Calculated properties

When lanthanum antimonide (LaSb) (F4̄3m) is calculated with rSCAN (remark: doubtful: it includes the strain energy of another functional's geometry), the E_form is -0.96 eV per atom. In experiments on LaSb (NaCl type, Fm-3m), the formation enthalpy is -70.8 kcal/mol, or -1.54 eV/atom.
We ran DFT (r2SCAN) on ZrCoSi (Pnma) (under biaxial strain of -1.2% in the (010) plane) and found that its longest Si bond length in the first coordination shell is 2.756 Å and its strain along the (010) plane normal is 0.951 %.
When C₈H₆N₂O₂Te₄ (P1̄) (pressurized to 1.5 GPa) is calculated with rVV10, the average DOS within approximately ±0.4 eV of the Fermi level is 0.083 states/eV per atom.
When silica (SiO₂) (P6₃22) (uniaxial strain ε = -3% along [11̄00]) is calculated with SCAN (remark: doubtful: the cells may differ in a second way, such as a distortion that only some of them made, so their differences needn't come from the stated change), the directional harmonic mean hole mass ⟨1/mh*⟩⁻¹ is 1.955 m_0.